Computed values

Within DFT-PBEsol, the polar o-phase of Hf0.5Zr0.5O2 (Pca2_1) with Sn substituting 6.25% of the cations and 3.12% of the O sites left vacant without charge compensation (zero external stress, random alloy modelled by one Hf15Zr15Sn2O62 SQS) (remark: not checked against measurements) is found to have a calculated bandgap energy (counting any defect levels) of 2.44 eV.

polar orthorhombic (Pca21) Hf0.5Zr0.5O2 with Si on 6.25% of the cation sites ((111) film at -1% biaxial strain, one quasi-random Hf15Zr15Si2O64 cell, uniform polarization reversal through the tetragonal structure) was studied in HSE06 on r2SCAN+rVV10 geometries (remark: the tetragonal structure is distorted), where its calculated bandgap energy (at the transition state) equals 5.59 eV.

Within HSE06 on r2SCAN+rVV10 geometries, w-Al0.67Sc0.33N with Ca at 6.25% of the metal sites and charge-balancing vacancies at 2.08% of the N sites (zero stress, one Al29Sc16Ca3N47 SQS supercell, best unconstrained minimum-energy path found for switching 48 f.u.) is found to have a calculated bandgap energy (at the transition state) of 1.88 eV.

Within r2SCAN+rVV10, antipolar orthorhombic (Pbca) Hf0.5Zr0.5O2 with Al on 6.25% of the cation sites and compensating vacancies on 1.56% of the O sites (clamped to the polar phase's (111) plane at -2% biaxial strain, in its own lowest orientation, one quasi-random Hf15Zr15Al2O63 cell) (remark: not checked against measurements) is found to have a calculated bandgap energy (counting any defect levels) of 3.89 eV.

Within r2SCAN+rVV10, (Mg, Ta) co-doped anatase TiO2 (1 Mg_Ti + 2 Ta_Ti in 8 f.u.) (lowest in energy of the arrangements tried, relaxed to σ_ij = 0, Cm space group) (remark: not checked against measurements) is found to have a calculated bandgap energy of 2.56 eV.

Within HSE06 on r2SCAN+rVV10 geometries, a (001)-oriented rock-salt SrO/BaO superlattice ((m, n) = (1, 1) cation layers, stress σ = 0, space group P4/mmm) (remark: not checked against measurements; its symmetry isn't settled) is found to have a calculated bandgap energy of 3.58 eV.

monolayer MgCl2 on monolayer H-MoTe2 in antiparallel AbA BaC stacking (stacking notation starts at the bottom, capitals mark anions, common in-plane lattice imposed on the layers) was studied in r2SCAN+rVV10 (remark: not checked against measurements), where its calculated bandgap energy equals 1.13 eV.

Within DFT (LDA), rutile TiO2 ((110) film at -1% biaxial strain, space group Cmmm) (remark: not checked against measurements; its symmetry isn't settled) is found to have a calculated bandgap energy of 1.86 eV.

Within DD-PBE0 on r2SCAN+rVV10 geometries, a rutile TiO2 supercell (16 formula units) with 1 Y substituting for Ti and 1 F for O (lowest in energy of the arrangements tried, relaxed to σ_ij = 0, Cm space group) (remark: not checked against measurements; the rutile cell can't hold a distortion that may lower it) is found to have a calculated bandgap energy of 3.16 eV.

polar Pca2₁ ZrO2 containing Sc on 6.25% of cation sites together with compensating O-site vacancies on 1.56% of O sites ((111) layer under equibiaxial strain of -1%, one Zr30Sc2O63 special quasi-random cell, domain-wall-free switching through Pbcm with oxygen displaced across the cation layers) was studied in HSE06 on r2SCAN+rVV10 geometries, where its calculated bandgap energy (at the transition state) equals 4.74 eV.

Within HSE06 on r2SCAN+rVV10 geometries, non-polar orthorhombic HfO2 (space group Pbcn) doped with 3.12 cat.% Ce (zero external stress, random alloy modelled by one Hf31CeO64 SQS) (remark: not checked against measurements) is found to have a calculated bandgap energy (counting any defect levels) of 4.32 eV.

Within HSE06 on r2SCAN+rVV10 geometries, zinc blende Al0.83Sc0.17N with Lu on 2.08% of the cation sites (stress-free, one quasi-random Al39Sc8LuN48 cell) (remark: this method missed its lab check) is found to have a calculated bandgap energy (counting any defect levels) of 4.14 eV.

the 180° domain wall on (010) in polar orthorhombic (Pca21) ZrO2 (with the tetragonal pattern reversed and the polar layers in register, which is locally Pbca, strained across the polar axis by +1.5% along a and 0% along b) was studied in HSE06 on r2SCAN+rVV10 geometries (remark: not checked against measurements), where its calculated bandgap energy (of a single domain, on the supercell's k-mesh) equals 5.50 eV, its calculated bandgap energy (with the walls, on the supercell's k-mesh) equals 5.44 eV, its valence-band offset relative to a single domain equals -0.01 eV and its ΔE_CBM (vs. single domain) equals -0.06 eV.

CuInP2S6 (monolayer, structure type CuInP2S6) (with +1% strain applied biaxially, initialized polar and then relaxed, upward dipole) was studied in DFT-PBEsol (remark: not checked against measurements), where its calculated bandgap energy equals 1.65 eV.

Pca2₁ HfO2 with 6.25% Ti on the cation sites (uniform switching through the tetragonal structure, (001) film, ε_biax = -3%, one quasirandom Hf30Ti2O64 cell) was studied in HSE06 on r2SCAN+rVV10 geometries (remark: the tetragonal structure is no minimum here, so the path may pass by others), where its calculated bandgap energy (at the transition state) equals 4.72 eV.

ZnO in the NaCl (B1) structure containing 50% magnesium on the metal sites (zero external stress, random alloy modelled by one Zn24Mg24O48 SQS) was studied in r2SCAN+rVV10 (remark: the same calculation in HSE06 missed its lab check), where its calculated bandgap energy (counting any defect levels) equals 2.76 eV.